Ta2SiGe3 [Amm2]
functional: PET-OMat-S (machine-learned potential)
E_form: -0.21 eV atom⁻¹